{"compound": "SrPbTi6O14", "space_group": "Pm", "method": "DFT (r2SCAN)", "mean electron mass [electron masses]": 2.01}
{"compound": "CdCr2SnO6", "space_group": "R3", "method": "r2SCAN+rVV10", "largest spin moment on one atom [μB]": 2.888}